Calculated properties

HSE06 hybrid DFT gives ZrVO4 (P2/c) (temperature: 300) a relative weight of the four-phonon channel in the scattering of phonons that carry heat, from HSE06-based Boltzmann transport at 300 K of 4.2 % and a mean free path above which phonons carry half of the heat at 300 K (Boltzmann transport, HSE06) of 22.4 nm.
HSE06 hybrid DFT gives Cu2FeSnTe4 (I-42m) (temperature: 300) a relative weight of the four-phonon channel in the scattering of phonons that carry heat, from HSE06-based Boltzmann transport at 300 K of 17.2 % and a mean free path above which phonons carry half of the heat at 300 K (Boltzmann transport, HSE06) of 143.3 nm.